SrHfTe6, ultrathin sheet, biaxial strain ε∥ = +2% | revPBE | density of states within about 0.2 eV of the Fermi level 0.415 states/eV per atom